When unstrained AlN (wurtzite, P63mc) is measured, the band gap is 6.2 eV (298 K). With DFT (r2SCAN), we obtain for wurtzite AlN [P6₃mc] (+1.5% shear strain between [0001] and [1-100]) a calculated Eg of 4.92 eV.